Computed values

Calculations on KTl2NpCl8 (P2/m) with r2SCAN+rVV10 yield a D(E<sub>F</sub>) of 0.087 per eV per atom.

With hybrid DFT (HSE06), we obtain for calcium iron rhenium oxide (Ca<sub>3</sub>Fe<sub>2</sub>Re<sub>2</sub>O<sub>12</sub>) (P1, No. 1) a calculated min. direct gap of 1.05 eV and a calculated E<sub>gap</sub> with SO coupling of 0.85 eV.

With r2SCAN+U, we obtain for thallium manganese scandium fluoride (TlMnScF<sub>6</sub>) (P312, No. 149) a Curie–Weiss temperature of 0.34 K.

With DFT (r2SCAN), we obtain for ZrTiInAl (P4mm) an interband imaginary permittivity ε″ at 0.5 eV of 44, an interband imaginary permittivity ε″ at 0.75 eV of 38, an interband imaginary permittivity ε″ at 1 eV of 32, an interband imaginary permittivity ε″ at 1.25 eV of 25, an interband imaginary permittivity ε″ at 1.5 eV of 20 and an interband imaginary permittivity ε″ at 2 eV of 16.

Calculations on Tl<sub>2</sub>GeCl<sub>2</sub>F<sub>4</sub> (C2/m, No. 12) with r2SCAN+rVV10 yield an energy separation ΔE to the next valence band of 0.34 eV.

Calculations on Mg2Au4AlSn (R-3m) with DFT (r2SCAN) yield a gold 5d density of states at the Fermi energy per eV per gold atom of 0.063, an aluminum 3p density of states at the Fermi energy per eV per aluminum atom of 0.34, a tin 5s density of states at the Fermi energy per eV per tin atom of 0.072 and a tin 5p density of states at the Fermi energy per eV per tin atom of 0.43.

With DFT (r2SCAN), we obtain for Y4Ni4Bi3Sb5 (P-4m2) a mean net atomic charge of Y from Bader analysis of 1.68 e, a mean net atomic charge of Ni from Bader analysis of -0.43 e, a mean net atomic charge of Bi from Bader analysis of -0.51 e and a mean net atomic charge of Sb from Bader analysis of -0.69 e.

With r2SCAN+U, we obtain for Tb<sub>2</sub>Cu(SO<sub>4</sub>)<sub>2</sub>(TeO<sub>3</sub>)<sub>2</sub> (P-1, No. 2) an avg. Bader vol. (Tb) of 13.6 Å^3, an avg. Bader vol. (Cu) of 8.9 Å^3, an avg. Bader vol. (Te) of 18.0 Å^3, an avg. Bader vol. (S) of 3.5 Å^3 and an avg. Bader vol. (O) of 14.5 Å^3.

Calculations on CsPd2Bi (Pmmn) with r2SCAN+rVV10 yield an avg. Bader vol. (Cs) of 39.8 Å^3, an avg. Bader vol. (Pd) of 24.2 Å^3 and an avg. Bader vol. (Bi) of 31.8 Å^3.

Calculations on Na<sub>4</sub>PbSi<sub>2</sub>Se<sub>6</sub> (C2, No. 5) with r2SCAN+rVV10 yield a V/N of 24.7 Å³ per atom.

Calculations on SrCuGaAl (R3m) with DFT (r2SCAN) yield an ε<sub>1</sub> at 633 nm of -2.4 and an ε<sub>2</sub> at 633 nm of 11.

Calculations on Mn3Sb2 (R-3m) with DFT (r2SCAN) yield an intraband plasma frequency of 2.12 eV, a root mean square (RMS) electron velocity on the Fermi surface of 2.72 ×10⁵ m/s, a resistivity–mean free path product (ρλ) of 32.2 ×10⁻¹⁶ Ω m², an ω<sub>p</sub>,min of 1.62 eV, a maximum plasma frequency of 2.33 eV and a ρ × λ (best axis) of 27.0 ×10⁻¹⁶ Ω m².